The fluorine recoil atom in aluminium trifluoride (AlF₃) (α-AlF₃, recoil atom with 2 Al neighbours, 176 atoms, 0 K, launched along [-0.74 -0.26 1 0.58] at 97° to the nearest bonded neighbour, passing 0.1 Å from the F atom 2.9 Å along the track) was studied in r2SCAN molecular dynamics (remark: not checked against measurements; from the kinematics of one head-on collision with a free atom), where its minimum xenon ion kinetic energy to reach the recoil threshold for any stable defect equals 53.7 eV and its threshold electron energy for any lasting knock-on damage equals 175 keV. Within r2SCAN molecular dynamics, a recoiling Se atom in WSe2 (2H polytype, bonded to 3 W, 150-atom cell at 0 K, at r2SCAN+rVV10's lattice, kicked about 3° off the line of one of its bonds, towards that neighbour, 3° from pointing at a bonded neighbour, 46° from the c axis, on a line that passes 0.1 Å from the W atom 2.5 Å ahead) (remark: not checked against measurements; from the kinematics of one head-on collision with a free atom) is found to have a minimum xenon ion kinetic energy to reach the recoil threshold for any stable defect of 36.5 eV and a threshold electron energy for any lasting knock-on damage of 721 keV. A recoiling Ga atom in GaSb in F-43m (bonded to 4 Sb, 144-atom cell at 0 K, kicked about 3° off [111], 3° from pointing at a bonded neighbour, on a line that passes 0.1 Å from the Sb atom 2.6 Å ahead) was studied in r2SCAN molecular dynamics (remark: not checked against measurements; the pseudopotentials are a few % off in the closest collision; from the kinematics of one head-on collision with a free atom), where its minimum xenon ion kinetic energy to reach the recoil threshold for any stable defect equals 15.1 eV and its threshold electron energy for any lasting knock-on damage equals 329 keV.